According to DFT-PBE, a film with its surfaces parallel to the (101) planes of NiFe (slab thickness of about 8 Å) has a net magnetic moment of 1.70 μB/atom.
At the DFT-PBE level, a film with its surfaces parallel to the (0001) planes of Fe₃Ni₂ (parent-cubic {111} orientation, thickness of about 8 Å, with replacement of the outermost iron by ruthenium) shows a net magnetic moment of 1.78 μB/atom.
According to DFT-PBEsol, the (100) CoFe surface (Cmmm, no. 65) (thickness t = 5.6 Å) has a net magnetic moment of 2.29 μB/atom.
At the DFT-PBE level, the (001) surface of Ti3CuAl2 (P2/m) (6.8 Å film) shows a net magnetic moment of 0.07 μB/atom.